{"compound": "AlHf", "space_group": "P4/mmm", "system": "with the lattice vectors of TiAl", "method": "DFT-PBEsol", "K0 [GPa]": 198}
{"compound": "InCdSn2", "space_group": "Fm-3m", "method": "DFT-PBE", "cell volume per atom [Å3/atom]": 27}